Calculated properties

According to r²SCAN, an In atom (neighbours O at 2.10, 2.10, 2.12, 2.19 and 2.23 Å; nearest metal Zn at 2.98 Å; 3.66 Å from the defect) at an O vacancy holding one H (charge 0; as H on metal; the missing O was bonded to 1 In, 1 Ga and 1 Zn; nearest metals Zn at 1.9 Å, In at 2.3 Å, Ga at 3.2 Å, In at 3.7 Å and In at 3.8 Å) in low-density a-InGaZnO₄ (ρ = 5.24 g/cm³) (remark: a learned potential made the glass; it may ionize in a larger cell; this form is never the stable one in HSE06) has a l = 0 component of the spin population in the atom's PAW augmentation sphere of 0.015 electrons, a n_p↑ − n_p↓ within the atomic PAW sphere of 0.003 electrons and a d-projected spin population within the atomic PAW sphere of 0.000 electrons.